formula & space group & system & functional & remark & result & measured \\
\hline
O$_{13}$Sr$_5$Ti$_5$ & P4/m, tetragonal & - & r2SCAN meta-GGA & - & average volume per atom 12.9 Å³ per atom & - \\
Na$_4$Ni$_5$O$_{10}$ & P$\bar{1}$, triclinic & - & r2SCAN+U with the gap of HSE06, with independent particles & - & optical constant k of the film at 248 nm 1.48; optical constant n of the film at a wavelength of 248 nm 2.10 & - \\
O$_4$Zn$_2$Zr & C2/m, monoclinic & - & HSE06 hybrid DFT & - & calculated bandgap energy 4.70 eV & - \\
NTa$_3$Zr$_3$ & Fd$\bar{3}$m, cubic & - & r2SCAN, from the Fermi surface & - & mean free-carrier plasma frequency ω$_{pl}$ 2.14 eV & - \\
Mo2O3 & R-3c & - & HSE06 hybrid DFT & - & average volume per atom 10.7 Å³ per atom & - \\
Zr3TlN & Cmcm & - & r2SCAN meta-GGA & - & shear modulus of elasticity 73 GPa; Young's modulus 186 GPa & - \\
Al$_3$Ge$_2$Mg$_3$Pt & P$\bar{6}$2m, hexagonal & - & r2SCAN, for the best-conducting or the mean polarisation & above a zero of ε1 at 1.01 eV that is too damped to count & energy of the lowest-lying plasmon mode for the most conducting or the mean polarization 16.29 eV & - \\
Ba3GeO & Pnma & (001) surface & r2SCAN meta-GGA & - & γ$_{surf}$ 0.51 J/m^2 & - \\
rocksalt manganese(II) oxide & - & - & HSE06 hybrid DFT & - & calculated bandgap energy 3.00 eV & band gap = 3.6 eV (298 K) \\
MoO$_6$V$_3$ & R3, rhombohedral & gap: own, wavelength: 589, thickness: 50 & r2SCAN meta-GGA & - & calculated blueshift of the optical absorption onset from the electronic band gap 0.22 eV; index of refraction at 589 nm 2.36; birefringence value (Δn) at λ = 589 nm 0.850 & - \\
K2SrMgSb2 & Pmc21 & - & Boltzmann equation in r2SCAN+rVV10 & - & proportion of κ$_L$ due to wave-like phonon tunnelling at 300 K (Boltzmann equation, r2SCAN) 8.32 %; κ$_L$,max/κ$_L$,min at 300 K (r2SCAN, BTE) 1.87; worst-direction phonon thermal conductivity k$_{ph}$ at 300 K (Boltzmann transport, r2SCAN) 0.87 W m⁻¹ K⁻¹; average phonon broadening relative to mode frequency at 300 K from the BTE with the r2SCAN functional 1.86 %; average lattice thermal conductivity at 300 K from the Boltzmann transport equation with r2SCAN 1.29 W m⁻¹ K⁻¹ & - \\
In3Te & R-3m & - & r2SCAN+rVV10 & - & avg. imaginary dielectric constant from band-to-band transitions (800–2500 nm) 39.1; spectrally averaged (700–1350 nm) volume-normalised absorption of a small nanosphere in water 3.6 μm² per μm³; spectrally averaged (400–700 nm) volume-normalised absorption of a small nanosphere in water 11.2 μm² per μm³ & - \\
BaF$_8$Sc$_2$ & C2/m, monoclinic & (11$\bar{1}$) face & r2SCAN meta-GGA & may be polar & γ$_{surf}$ 1.28 J/m^2 & - \\
Y2InGa2 & P4/mbm & - & r2SCAN meta-GGA & - & formation enthalpy -0.75 eV atom⁻¹ & - \\
Ba$_4$Cu$_3$Mn$_2$O$_4$S$_4$ & Ibam, orthorhombic & - & r2SCAN meta-GGA & - & bulk modulus 80 GPa & - \\
Rb$_2$S$_3$Si & C2/m, monoclinic & - & r2SCAN+rVV10 & - & formation enthalpy -1.32 eV atom⁻¹ & - \\
LiMnFeO4 & Imma & - & r2SCAN meta-GGA & - & bulk modulus 135 GPa & - \\
CdGa10O16 & R3m & - & HSE06 hybrid DFT & - & aa component of the lattice thermal conductivity tensor at 300 K (phonon Boltzmann equation, DFT-HSE06) 6.18 W m⁻¹ K⁻¹; κ$_{lat}$ along the b axis at 300 K from the phonon Boltzmann equation in HSE06 6.18 W m⁻¹ K⁻¹; phonon thermal conductivity along c at 300 K from Boltzmann transport calculations with the HSE06 hybrid functional 8.17 W m⁻¹ K⁻¹; phonon mean free path at which the normalized cumulative κ$_L$ reaches 0.5 (BTE with HSE06, T = 300 K) 65.9 nm; isotopically pure mean κ$_L$ at 300 K (HSE06, BTE) 6.89 W m⁻¹ K⁻¹; 4ph share of the total scattering rate of heat-carrying phonons at 300 K (HSE06 phonon BTE) 6.0 % & - \\
C$_2$ScTa & R$\bar{3}$m, rhombohedral & - & the Boltzmann equation for a metal (on r2SCAN's electron-phonon coupling, with PBEsol's spin-orbit correction) & - & electronic mean free path ℓ at T = 300 K from r²SCAN, with any spin–orbit coupling correction included 14.2 nm; phonon contribution to the electrical resistivity at 300 K at the r2SCAN level, with any spin-orbit coupling (SOC) correction included 21.08 μΩ-cm; 300 K resistivity of 8-nm-wide square nanowires from r2SCAN, corrected for spin-orbit interaction where applicable 55.0 μΩ-cm; electron Drude lifetime τ$_D$ at T = 300 K from r2SCAN, with spin–orbit correction if any 18.5 fs; maximum-to-minimum directional resistivity ratio from r2SCAN with any spin-orbit coupling correction 1.03; r2SCAN electron-phonon resistivity at 300 K in the lowest-resistivity direction, including any SOC correction 20.85 μΩ-cm & - \\
ordered CuIn$_{0.5}$Al$_{0.5}$S$_2$ & I$\bar{4}$, tetragonal & - & an optimally tuned hybrid (PBE-based, with a spin-orbit correction) & - & excess of the minimum direct energy gap over E$_g$ as predicted by the optimally tuned hybrid 0.00 eV & - \\
Bi$_3$In$_5$ & I4/mcm, tetragonal & (213) face & r2SCAN+rVV10 & - & γ$_{surf}$ 0.49 J/m^2 & - \\
ThRu2P2 & Pnma & temperature: 300 & Boltzmann equation in the hybrid HSE06 & - & average lattice thermal conductivity at 300 K from the Boltzmann transport equation (HSE06) 11.01 W m⁻¹ K⁻¹; HSE06-BTE phonon thermal conductivity at 300 K, minimised over all directions 8.96 W m⁻¹ K⁻¹; ratio of maximum to minimum directional lattice thermal conductivity at 300 K from the Boltzmann transport equation with HSE06 1.51; mean relative phonon linewidth at 300 K (BTE, HSE06) 0.74 %; relative coherence contribution to the lattice thermal conductivity at 300 K (BTE, HSE06) 1.50 % & - \\
SrCa3Ni & P-1 & - & r2SCAN meta-GGA & - & density 2.44 g/cc; energy relative to the most stable decomposition products 44 meV/atom; E$_{coh}$ per atom 2.55 eV atom⁻¹; DOS at E$_F$ 0.77 per eV per atom & - \\
Ce$_5$Si$_3$ & P6$_3$/mcm, hexagonal & - & r2SCAN meta-GGA & - & formation enthalpy -0.61 eV atom⁻¹ & - \\